In- and Ta-codoped o-ZrO₂ (Pca2₁), In at 6.25% and Ta at 6.25% of the cation sublattice, unstressed, one Zr₂₈In₂Ta₂O₆₄ SQS, +P to −P along the lowest unconstrained path located, 32 f.u. switched by HSE06 on r2SCAN+rVV10 geometries → computed band gap (at the transition state) 5.48 eV
β-Si3N4(0001) with 6.0 NH2 and 6.0 NH per nm², N atom (in C6H18N3Sn; bonded to 2 C and Sn; accepting an H bond from N; one of 3 alike) of the adsorbed product of the step N-H* + Sn(NMe2)4 → N-Sn(NMe2)3* + HNMe2, coverage 0.67 per nm² by PBEsol ΔSCF on r2SCAN+rVV10 geometries (remark: its lab check passed, but had no case like this; the product may have lower forms) → core-level N 1s binding energy (from the vacuum level of the adsorbate-free surface, calibrated to one measured line) 402.54 eV, core-level N 1s binding-energy shift (relative to the substrate's own line) 1.99 eV
CH₂NC(ads) → CHNC(ads) + H(ads) on the Co(0001) surface by r2SCAN+rVV10//rev-vdW-DF2 (remark: the same calculation in rev-vdW-DF2 missed its lab check) → activation barrier from the adsorbed reactant 0.45 eV
amorphous indium gallium zinc oxide with an atomic ratio of In:Ga:Zn = 4:2:3, O atom (bonded to 1 In and 2 Ga; 3.23 Å from the defect) at an O vacancy holding two H (charge 0; as two H on metals; the missing O was bonded to 4 In; nearest metals In at 2.1 Å, In at 2.2 Å, In at 2.6 Å, In at 2.6 Å and In at 3.3 Å) by LAK on r2SCAN geometries (remark: such values missed their lab check; a learned potential made the glass) → quadrupole coupling C_Q of ¹⁷O 4.37 MHz
clean silver (111) surface, ordered monolayer of the phosphonic acid C12H27O3P (R-PO(OH)2 → RPO3H* + ½ H2, R = dodecyl) by BEEF-vdW on rev-vdW-DF2 geometries (remark: not checked against measurements; a small difference, which magnifies errors) → reaction energy per added molecule (on going from 3.47 to 3.97 per nm², negative if favourable) -0.5 eV, reaction energy per added molecule (on going from 3.97 to 4.63 per nm², negative if favourable) -1.0 eV
F/a-Al₂O₃ at 7.2 F atoms nm⁻², surface Al atom (bonded to F and 4 O, and to F of the adsorbate; 1.7 Å below the adsorbate-free surface's top heavy atom) beside intact adsorbed HF, at a coverage of 0.90/nm² by PBEsol ΔSCF on r2SCAN+rVV10 geometries (remark: its lab check passed, but had no case like this; one small patch, and a learned potential made the glass; the surface is metastable, as it has a lower form; its calibration, in a metal, may not carry over; at best metastable, as a reacted form is lower; a bond of the surface opens) → core-level Al 2p3/2 binding energy (from the vacuum level of the adsorbate-free surface, calibrated to one measured line) 81.79 eV
CHCCHCHCC on the silicon-terminated IrSi(011) surface, Miller index referred to axes b < a < c by rev-vdW-DF2 (remark: this method missed its lab check) → formation energy (against CH4(g) and H2(g)) 8.58 eV
wurtzite AlN with Be on 12.5% of the cation sites and Sn on 12.5% of the cation sites, stress-free, one quasi-random Al36Be6Sn6N48 cell, single domain by r2SCAN meta-GGA (remark: not checked against measurements) → piezoelectric constant e33 1.49 C/m², piezoelectric constant e31 -0.56 C/m², piezoelectric constant e15 -0.27 C/m², piezoelectric constant e31,f of a clamped film -1.02 C/m²
HfO₂:Si (P21/c monoclinic, Si on 6.25% of cation sites) with the dopants filling neighbouring cation layers in turn, the layers normal to the b axis of the polar phase, σ = 0, Hf₃₀Si₂O₆₄ supercell by r2SCAN+rVV10 (remark: not checked against measurements) → Hill bulk modulus 221 GPa, Hill shear modulus 96 GPa
the gas-phase dissociation Ta(OH)3 → Ta(OH)2 + OH by r2SCAN-D4//ωB97X-D3(BJ) (remark: not checked against measurements; a ground state's spin is unsure) → bond dissociation energy at 0 K 5.14 eV
V_O near the a-Al₂O₃/a-InGaZnO₄ interface, 2.4 Å into the amorphous InGaZnO4 from interface 1, total charge +2, reaction: H in the O vacancy + H on a nearby anion → the vacancy + H2 by HISS + transition-state theory with a kT/h prefactor (remark: one path at one site in one model; the reactants have a lower arrangement; not checked against measurements) → log10 of the zero-point-corrected forward rate per second (at 125 °C) -1.6, log10 of the zero-point-corrected forward rate per second (at 400 °C) 4.6
individual Ru ad-atom on Ru(0001) whose topmost layer has one in four atoms replaced by Ga by r2SCAN+rVV10 (remark: not checked against measurements; functionals disagree on its spin; the slab's magnetism may be an artefact; the added element's arrangement is assumed) → hopping diffusion barrier in the easiest direction 0.537 eV